rVV10 predicts that a cadmium-for-gallium substitution (Cd_Ga) in Ga3 U1 [Pm-3m, No. 221] (substituted fraction x = 1/24) has a ΔE_sub of 0.78 eV. HSEsol gives a silicon-for-aluminum substitution (Si_Al) in L21 Co2FeAl (substituted fraction x = 1/8) (remark: doubtful) an average DOS within approximately ±0.4 eV of the Fermi level of 0.244 states/eV per atom and a spin polarization around the Fermi energy of 9.55 %. GGA-PBEsol gives a tin-for-silicon substitution (Sn_Si) in Pd4 Si1 [Fdd2, No. 43] (substituted fraction x = 1/6) (remark: doubtful) a ΔE_sub of 0.59 eV. HSE06 predicts that Al1 Bi1 Te3(010) [P21/m, No. 11] (12.4 Å thick) has a calculated direct band gap of 1.726 eV.